DFT results

Ti₂Nb₃N₅ [C2/m] | WC | electronic DOS in a window of about ±0.2 eV centered on the Fermi energy: 0.431 states/eV per atom
Ta₃AsP₂ [P6̄m2], (112̄0) facet, thickness t = 9.9 Å | HISS | electronic DOS in a window of about ±0.2 eV centered on the Fermi energy: 0.169 states/eV per atom
ZrPt₂Se₄Te₂ [Cm], isolated sheet, 1-layer slab | rVV10 | electronic DOS in a window of about ±0.2 eV centered on the Fermi energy: 0.272 states/eV per atom
SrRuIrGa₂ [I4̄m2], (100) facet, thickness t = 6.4 Å | r2SCAN+SOC | electronic DOS in a window of about ±0.2 eV centered on the Fermi energy: 0.718 states/eV per atom
PtAu₃ [Pmmm] | r²SCAN | electronic DOS in a window of about ±0.2 eV centered on the Fermi energy: 0.354 states/eV per atom | Fermi-surface average of vF: 8.213 10⁵ m/s
Rh3Pt [I4/mmm], (100) surface, 5.7 Å film | r2SCAN+D3(BJ)-ATM | electronic DOS in a window of about ±0.2 eV centered on the Fermi energy: 1.583 states/eV per atom
Mg4La2AuAg [Amm2], (110) surface, 8.0 Å film | WC | electronic DOS in a window of about ±0.2 eV centered on the Fermi energy: 0.846 states/eV per atom
ordered Sr₀.₅Ca₀.₅NbO₃ [I4̄2m], (100) facet, thickness t = 8.4 Å | GGA-PBEsol | electronic DOS in a window of about ±0.2 eV centered on the Fermi energy: 0.412 states/eV per atom